At the r²SCAN level, MnV2Si6 (space group C222, orthorhombic) (remark: metallic, and in good metals electrons carry most of the heat) shows a Pugh's ductility index (B/G) of 1.13, a P-wave velocity VP of 8.95 km/s, a transverse sound velocity of 5.70 km/s, an average sound velocity of 6.27 km/s, a Debye characteristic temperature of 813 K and a minimum lattice thermal conductivity of 2.1 W/m·K.
At the r2SCAN+rVV10 level, C4H11BBrF4N (space group P21/m, monoclinic) shows a Pugh's ductility index (B/G) of 1.96, a P-wave velocity VP of 3.76 km/s, a transverse sound velocity of 2.07 km/s, an average sound velocity of 2.31 km/s, a Debye characteristic temperature of 331 K and a minimum lattice thermal conductivity of 1.0 W/m·K.